DFT results

## monoclinic HfKO₃ [No. 12], V(K)×, supercell size: 40 atoms
rev-vdW-DF2 results
total magnetic moment per cell: 0.998 μB
largest on-site spin moment: 0.180 μB

## tetragonal SnCu₃Pt₄ [No. 139], Nᵢ×, supercell size: 32 atoms
PBEsol results
mean density of states in a window of roughly ±0.4 eV centred on E_F: 0.403 states/eV per atom

## monoclinic Sc₅MgSe₆ [No. 12], (010) face, 5.7 Å thin film
HSE06 results
remark: doubtful: it includes the strain energy of another functional's geometry
surface energy γ: 0.9 J/m^2

## tetragonal MoCrB [No. 125]
PBEsol results
formation energy: -0.4 eV atom⁻¹

## rhombohedral Y₄CaSrS₈ [No. 160]
HSE06 results
computed largest gap near E_F: 3.494 eV
computed HOMO-LUMO gap: 3.494 eV

## monoclinic ZrHfLaKO₆ [No. 8]
r2SCAN results
formation energy: -3.4 eV atom⁻¹

## monoclinic RuOsP₄ [No. 10], (110) face, 5.0 Å thin film
BLYP results
remark: doubtful: the gap is so narrow that the bands may be crossed or inverted
computed energy gap: 0.1 eV

## orthorhombic AgTe₃I [No. 53]
rVV10 results
computed largest gap near E_F: 0.941 eV
computed HOMO-LUMO gap: 0.941 eV

## Au2AgZn4 [R-3m]
r2SCAN results
a: 4.383 angstrom
c lattice constant: 20.91 angstrom
calculated density: 10.93 g/cc
average nearest-neighbor distance: 2.591 angstrom
shortest nearest-neighbor distance: 2.558 angstrom

## CsTlCu2Cl4 [I222], (100) surface, 18.4 Å film
PBEsol results
E_vac − E_CBM: 2.7 eV

## tetragonal ZrScN₂ [No. 123], W(Sc), doped with 25% tungsten
r2SCAN results
mean density of states in a window of roughly ±0.4 eV centred on E_F: 0.288 states/eV per atom

## tetragonal CrMo₄V₄ [No. 139]
MACE-MPA-0 (machine-learned potential) results
elastic modulus C44: 74.58 GPa
Poisson's ratio from the Hill-averaged bulk and shear moduli: 0.343
longitudinal wave speed c_L in a polycrystal: 7.041 km/s
polycrystalline transverse sound velocity: 3.438 km/s
elastic-constant Debye temperature T_D: 472.5 K

## orthorhombic MgGeN2 [Pna21], Zn substituting for Ge, 1 in 8
LDA results
total magnetic moment per cell: 1.986 μB
largest on-site spin moment: 0.157 μB

## In2ZrF6 [C2/m], (010) surface, 15.5 Å film
LDA results
remark: doubtful: it includes the strain energy of another functional's geometry
surface energy γ: 0.2 J/m^2

## Al2GeO5 [Cmcm], (001) surface, 14.2 Å film
WC results
remark: doubtful: it includes the strain energy of another functional's geometry
surface energy γ: 1.8 J/m^2

## La2Ni2GeSi [P4mm], As substituting for Si, 1 in 4
r²SCAN+rVV10+SOC results
energy of substitution: -0.8 eV